{"formula": "tetragonal (P42/nmc) ZrO2 co-doped with 3.12 at.% Ca and 3.12 at.% W (cation basis)", "case": "0 GPa, Zr30CaWO64 quasirandom supercell, single configuration", "xc": "r²SCAN+rVV10", "average AIM (Bader) charge of Ca [e]": 1.59, "average AIM (Bader) charge of Zr [e]": 2.70, "average AIM (Bader) charge of W [e]": 3.09, "average AIM (Bader) charge of O [e]": -1.34}
{"formula": "Hf0.5Zr0.5O2 + 6.25 at.% Ca (cation basis), orthorhombic Pbca, antipolar, with 3.12% of O sites empty to balance the dopant charge", "case": "ε_xx = ε_yy = -2% referred to the polar phase's (001) plane, this phase's own lowest-energy orientation, one SQS realization, Hf15Zr15Ca2O62", "xc": "r²SCAN+rVV10", "average AIM (Bader) charge of Ca [e]": 1.59, "average AIM (Bader) charge of Hf [e]": 2.72, "average AIM (Bader) charge of Zr [e]": 2.68, "average AIM (Bader) charge of O [e]": -1.36}
{"formula": "Ca/Mo co-doped orthorhombic Pbcn HfO2 with 3.12% Ca and 3.12% Mo on the cation sites", "case": "0 GPa, Hf30CaMoO64 quasirandom supercell, single configuration", "xc": "r²SCAN+rVV10", "average AIM (Bader) charge of Ca [e]": 1.59, "average AIM (Bader) charge of Hf [e]": 2.73, "average AIM (Bader) charge of Mo [e]": 2.90, "average AIM (Bader) charge of O [e]": -1.35}